Computed values

## α-cristobalite SiO₂(101) slab bearing 4.9 single silanols (≡Si-OH) per square nanometer of surface, band of the O-C stretch of CH3 bonded to O (mixed with the bend of OH bonded to Hf and Si; the lower in wavenumber of 2 such; one mode per cell) at the reacting site after the step O-Hf(OMe)3* + H2S → O-Hf(OMe)2(SH)* + MeOH (earlier: Hf(OMe)4 monomer binds at O-H and loses OMe as MeOH), computational cell 1.6 nm² in area
GGA-PBEsol results
remark: such values missed their lab check in r2SCAN+rVV10; the product may have lower forms
harmonic wavenumber: 1103 cm⁻¹